Simulation summary

## CsSnI2Br perovskite (P4/mmm)
PET-MAD-S 1.6 (machine-learned potential) results
energy of formation: -1.29 eV per atom

## Ac3Si (P63/mmc)
r²SCAN results
energy of formation: -0.10 eV per atom

## ordered CdS0.5Se0.25Te0.25 (P3m1)
GGA-PBE results
energy of formation: -0.56 eV per atom

## TiTaCo6 (P4/mmm)
GGA-PBE results
remark: doubtful: it includes the strain energy of another functional's geometry
energy of formation: -0.24 eV per atom